Simulation summary

r2SCAN + harmonic transition-state theory run on regular Si-Si bond near the interface of SiO2 on relaxed Si0.25Ge0.75(001), 0.7 Å into the Si0.25Ge0.75 from interface 2, total charge 0, reaction: Si-Si + H2 → Si-H + H-Si (remark: one path at one site in one model; a route with other bond changes is lower; only H's modes are counted; no tunnelling; not checked against measurements) finished: kinetic isotope effect on the forward rate, hydrogen over deuterium (at 125 °C) = 2.9, kinetic isotope effect on the forward rate, hydrogen over deuterium (at 400 °C) = 2.3, kinetic isotope effect on the reverse rate, hydrogen over deuterium (at 125 °C) = 2.3, kinetic isotope effect on the reverse rate, hydrogen over deuterium (at 400 °C) = 1.8
HSE06 on r2SCAN geometries run on am-InGaZnO4, H atom (neighbours Zn at 1.62 Å (which has 3 O), Zn at 1.75 Å (4 O); nearest O at 2.34 and 2.60 Å) at interstitial H (charge -1; as H on metal; nearest metals Zn at 1.6 Å, Zn at 1.8 Å, Ga at 2.6 Å, Zn at 2.7 Å and In at 3.2 Å) (remark: such values missed their lab check, which had only other elements; a learned potential made the glass; usually not the lowest form at this charge) finished: quadrupole coupling C_Q of ²H = 0.067 MHz, field-gradient asymmetry η = 0.36
rev-vdW-DF2 run on single Cl_Si defect 3.1 Å beneath the Si-terminated PtSi(011) surface, cell edges b₀ < a₀ < c₀ finished: height of Cl above the clean surface's top atoms = -3.02 Å, displacement of Cl from the lattice site = 0.42 Å, distance from Cl to the nearest Pt = 2.49 Å, Bader charge of Cl = -0.40 e, largest displacement of a host atom = 0.63 Å
PBEsol ΔSCF on HSE06 geometries run on SiO2 on (001)-oriented Si0.75Ge0.25 strained to match the silicon lattice, Si atom (bonded to 3 O at 1.62 to 1.63 Å and 1 Si at 2.33 Å; 0.5 Å into the Si0.75Ge0.25 from the interface) in a stack (remark: atoms' shifts narrowly missed their lab check; one small model of the interface; the alloy is an ordered stand-in; the frozen core made Si's shifts 12% too large in test molecules) finished: core-level Si 2p binding-energy shift (relative to the mean line inside the Si0.75Ge0.25) = 1.97 eV, initial-state part of the Si 2p shift (relative to the mean line inside the Si0.75Ge0.25) = 0.80 eV, final-state (screening) part of the Si 2p shift (relative to the mean line inside the Si0.75Ge0.25) = 1.17 eV
PBEsol on rescaled r2SCAN geometries run on RhAl in No. 221, interstitial C, minimum-energy position, 2 Al and 4 Rh around C, diamond as the C reservoir (remark: not checked against measurements) finished: solution energy (without zero-point energy) = 4.29 eV
rev-vdW-DF2//r2SCAN+rVV10 run on dried amorphous SiO2, with strained, exposed Si and 1.4 free OH per nm², reaction AsH3 → AsH2* + H* (with the H going to the surface's O, opening one of the surface's Si-O bonds), 1.45 nm² cell (remark: r2SCAN+rVV10 missed its lab check on barriers; one patch of a glass that a learned potential made; the slab has a lower form) finished: activation barrier (from the adsorbed state) = 0.99 eV, transition-state energy (relative to the separated reactants) = 0.64 eV
RPBE run on near-interface trivalent silicon (two Si back bonds, one O back bond), SiO2 on Si(001), 1.2 Å into the Si from interface 1, total charge 0, reaction: Si-H + HF → Si-F + H2 (remark: one path at one site in one model; the reactants have a lower arrangement; not checked against measurements) finished: energy of the initial state relative to the neutral passivated site alone and HF in the gas = 0.58 eV
HSE06 ΔSCF on r2SCAN geometries run on alpha-Al2O3 in No. 167, interstitial Co, charge +3, atom: Co with 6 O at 1.88 Å and 2 Al at 2.26 Å, part of the defect (remark: such values missed their lab check, which had only other elements) finished: core-level Co 2p binding-energy shift (relative to Co on Al's site at charge 0) = 1.70 eV
PBEsol on r2SCAN+rVV10 geometries run on a shorted capacitor of wurtzite AlN (0001) between W(110) electrodes, 10 cation planes thick, bcc W strained to fit the film, abrupt single-domain model (remark: not checked against measurements) finished: out-of-plane electric field in the film (negative if it opposes the polarization) = 3.6 MV/cm
RPBE//rev-vdW-DF2 run on the reaction HCl* + O* → OH* + Cl* on W(110) (remark: no saddle, as the path falls straight to the products; the top lies below the separated reactants or products) finished: energy of the proposed path's top above the separately adsorbed reactants = -0.07 eV
harmonic transition-state theory on r2SCAN+rVV10//rev-vdW-DF2 run on Hf(NH)(a) → Hf(a) + NH(a) on the (100) face of HfN exposing both Hf and N (remark: the same calculation in rev-vdW-DF2 missed its lab check on barriers; the program warned about an electronic state) finished: log10 of the forward rate constant in s⁻¹ (200 °C) = -11.3, log10 of the forward rate constant in s⁻¹ (300 °C) = -7.2, log10 of the forward rate constant in s⁻¹ (400 °C) = -4.3, log10 of the backward rate constant in s⁻¹ (300 °C, per site at unit coverages) = 10.0
r2SCAN run on a-InGaZnO (In:Ga:Zn = 1:1:4), O atom (bonded to 1 In, 1 Ga and 2 Zn at 1.86 to 2.23 Å), pristine, quenched model 3 (remark: such values missed their lab check; a learned potential made the glass) finished: quadrupole coupling C_Q of ¹⁷O = 3.61 MHz, field-gradient asymmetry η = 0.30
PBEsol on rescaled r2SCAN geometries run on Rh in Fm-3m, free-standing 0.43 nm diameter [111] nanowire, 7 atoms per repeat (remark: this method missed its lab check on elements' work functions) finished: work function = 4.05 eV
PBEsol + spin-orbit coupling + Landauer transport run on the Σ13 (320)[001] symmetric tilt grain boundary in rock-salt TaC (remark: the same calculation in r2SCAN missed its lab check on pure metals' clean boundaries) finished: specific resistance = 1.37 fΩ m², mean electron reflection probability = 59.3 %, Landauer conductance per area = 0.4317 ×10¹⁵ S/m²
PBEsol run on RuAl in Pm-3m, Al-ended (100) surface, unreconstructed (remark: not checked against measurements) finished: surface energy (chemical potentials midway between the pure elements' limits) = 1.38 J/m²
RPBE on rescaled r2SCAN geometries run on Ir in No. 225, Al-C pair (Al on Ir's site and interstitial C), 3.40 Å pair in a 108-site cell, 3 host atoms common to both first shells, C–Ir coordination number 6 (remark: not checked against measurements; the interaction reaches far, so further shells and periodic images may matter) finished: binding energy (positive if they attract) = 0.166 eV